Calculated properties

With r2SCAN+rVV10, we obtain for zincblende ZnS with 25% Ca cation substitution (0 GPa, Zn36Ca12S48 quasirandom supercell, single configuration) a CN_eff(Zn) of 4.0, an average bond distance of Zn to its bonded neighbors of 2.345 angstrom, a CN_eff(Ca) of 4.1, an average bond distance of Ca to its bonded neighbors of 2.684 angstrom, a CN_eff(S) of 3.6 and an average bond distance of S to its bonded neighbors of 2.384 angstrom.
With r2SCAN+rVV10, we obtain for vacancy-compensated Li-substituted B1-ZnO (dopant cation fraction 4.17%, 2.08% of O sites empty) (0 GPa, Zn46Li2O47 quasirandom supercell, single configuration) a CN_eff(Zn) of 5.9, an average bond distance of Zn to its bonded neighbors of 2.118 angstrom, a CN_eff(Li) of 5.3, an average bond distance of Li to its bonded neighbors of 2.125 angstrom, a CN_eff(O) of 5.9 and an average bond distance of O to its bonded neighbors of 2.119 angstrom.